Computed values

HSE06 gives Ba$_2$Fe$_{11}$Ge$_2$O$_{22}$ (P-3m1) a sizes of the largest moments within atomic spheres (Fe) of 4.01 μB and a sizes of the largest moments within atomic spheres (O) of 0.20 μB.
HSE06 gives lithium manganese hydroxysulfate (P2$_1$/c) a sizes of the largest moments within atomic spheres (Mn) of 4.24 μB.